Computed values

Within r2SCAN, Sr2CaCu4O8 in Cmmm is found to have a unscreened plasma energy of free electrons of 3.32 eV, a least unscreened plasma energy over polarisations of 0.65 eV, a lowest plasmon of 3.63 eV, a width of clear window above plasmon of 0.35 eV, a sunlight absorbed by an opaque piece of 59 % and a daylight through a 10 nm film of 60 %. trigonal Sc₃MgIr₈ in P3m1, #156 was studied in r2SCAN, where its unscreened plasma energy of free electrons equals 2.36 eV, its least unscreened plasma energy over polarisations equals 2.25 eV, its sunlight absorbed by an opaque piece equals 36 %, its daylight through a 10 nm film equals 12 %, its width of hyperbolic range equals 0.00 eV and its mean interband ε2 from 800 to 2500 nm equals 57. Within r2SCAN, hexagonal LaIr₆Ge₄ in P6̄m2, #187 is found to have a unscreened plasma energy of free electrons of 2.62 eV, a least unscreened plasma energy over polarisations of 2.34 eV, a lowest plasmon of 21.92 eV, a sunlight absorbed by an opaque piece of 49 %, a daylight through a 10 nm film of 21 % and a width of hyperbolic range of 0.00 eV. Within r2SCAN, orthorhombic Zr₂TiIr₃ in Immm, #71 is found to have a unscreened plasma energy of free electrons of 3.86 eV, a least unscreened plasma energy over polarisations of 2.54 eV, a lowest plasmon of 15.00 eV, a sunlight absorbed by an opaque piece of 45 %, a daylight through a 10 nm film of 18 % and a width of hyperbolic range of 0.00 eV. tetragonal Y₄SnGeTe₂ in I4̄m2, #119 was studied in r²SCAN+rVV10, where its unscreened plasma energy of free electrons equals 1.72 eV, its least unscreened plasma energy over polarisations equals 1.64 eV, its lowest plasmon equals 15.07 eV, its sunlight absorbed by an opaque piece equals 59 %, its daylight through a 10 nm film equals 38 % and its width of hyperbolic range equals 0.00 eV. Within r2SCAN, orthorhombic Ti₃Mo₂Pt in Cmmm, #65 is found to have a unscreened plasma energy of free electrons of 4.31 eV, a least unscreened plasma energy over polarisations of 3.89 eV, a lowest plasmon of 11.46 eV, a plasmonic quality −ε1/ε2 at 633 nm of 0.13, a sunlight absorbed by an opaque piece of 36 % and a daylight through a 10 nm film of 19 %. Within r2SCAN, orthorhombic Ca₃MgPd₃ in Cmcm, #63 is found to have a unscreened plasma energy of free electrons of 3.73 eV, a least unscreened plasma energy over polarisations of 3.56 eV, a lowest plasmon of 9.07 eV, a plasmonic quality −ε1/ε2 at 633 nm of 0.90, a sunlight absorbed by an opaque piece of 36 % and a daylight through a 10 nm film of 49 %. Within r2SCAN, Y4Ag2AuGa in R-3m is found to have a unscreened plasma energy of free electrons of 3.76 eV, a least unscreened plasma energy over polarisations of 3.66 eV, a lowest plasmon of 11.83 eV, a sunlight absorbed by an opaque piece of 46 %, a daylight through a 10 nm film of 37 % and a width of hyperbolic range of 0.00 eV. Within r2SCAN, hexagonal LaPt₅ in P6/mmm, #191 is found to have a unscreened plasma energy of free electrons of 5.00 eV, a least unscreened plasma energy over polarisations of 4.26 eV, a plasmonic quality −ε1/ε2 at 633 nm of 0.23, a sunlight absorbed by an opaque piece of 35 %, a daylight through a 10 nm film of 18 % and a mean interband ε2 from 800 to 2500 nm of 39. Within r2SCAN, tetragonal Ca₄SiAs in P4/mmm, #123 is found to have a unscreened plasma energy of free electrons of 2.62 eV, a least unscreened plasma energy over polarisations of 2.53 eV, a lowest plasmon of 0.89 eV, a width of clear window above plasmon of 0.54 eV, a sunlight absorbed by an opaque piece of 70 % and a daylight through a 10 nm film of 54 %. Within r2SCAN, SmRh2B2C in I4/mmm is found to have a unscreened plasma energy of free electrons of 4.68 eV, a least unscreened plasma energy over polarisations of 4.36 eV, a lowest plasmon of 14.61 eV, a sunlight absorbed by an opaque piece of 46 %, a daylight through a 10 nm film of 25 % and a width of hyperbolic range of 0.00 eV. orthorhombic YMg₃Pd₂ in Immm, #71 was studied in r2SCAN, where its unscreened plasma energy of free electrons equals 4.09 eV, its least unscreened plasma energy over polarisations equals 3.07 eV, its lowest plasmon equals 10.38 eV, its plasmonic quality −ε1/ε2 at 633 nm equals 0.82, its sunlight absorbed by an opaque piece equals 28 % and its daylight through a 10 nm film equals 34 %. Within r2SCAN, tetragonal Pd₂RhSb in P4/mmm, #123 is found to have a unscreened plasma energy of free electrons of 2.56 eV, a least unscreened plasma energy over polarisations of 2.39 eV, a lowest plasmon of 14.31 eV, a sunlight absorbed by an opaque piece of 38 %, a daylight through a 10 nm film of 14 % and a width of hyperbolic range of 0.00 eV. Within r2SCAN, tetragonal TiNi₄Pt₃ in I4/mmm, #139 is found to have a unscreened plasma energy of free electrons of 3.64 eV, a least unscreened plasma energy over polarisations of 2.61 eV, a lowest plasmon of 22.79 eV, a plasmonic quality −ε1/ε2 at 633 nm of 0.33, a sunlight absorbed by an opaque piece of 30 % and a daylight through a 10 nm film of 14 %. Within r2SCAN, VMoCr2 in P4/mmm is found to have a unscreened plasma energy of free electrons of 6.03 eV, a least unscreened plasma energy over polarisations of 5.96 eV, a lowest plasmon of 10.80 eV, a sunlight absorbed by an opaque piece of 40 %, a daylight through a 10 nm film of 11 % and a width of hyperbolic range of 0.00 eV. Within r²SCAN+rVV10, tetragonal Mg₃InTe₄ in I4̄2m, #121 is found to have a unscreened plasma energy of free electrons of 1.82 eV, a least unscreened plasma energy over polarisations of 0.60 eV, a lowest plasmon of 0.83 eV, an interband onset of 1.35 eV, a width of clear window above plasmon of 0.52 eV and a sunlight absorbed by an opaque piece of 77 %.